DFT results

We ran DFT (r2SCAN) on Tl₂Zr(BO₃)₂ in R3̄m, no. 166 and found that its net magnetic moment μ is 0.00 μB/atom.
When 4H-gallium(II) selenide is calculated with r2SCAN+D4, the net magnetic moment μ is 0.00 μB/atom.
We ran DFT (r2SCAN) on LiCuMg₂N₂ in R3m, no. 160 and found that its net magnetic moment μ is 0.00 μB/atom.
When RhReSb2Te2 in P21 is calculated with DFT (r2SCAN), the net magnetic moment μ is 0.00 μB/atom.